Simulation summary

With r2SCAN, we obtain for a zircon-type calcium chromate(100) slab (O-terminated, with CaCrO2 beneath, from the bulk band edges) an ionization potential of 7.9 eV.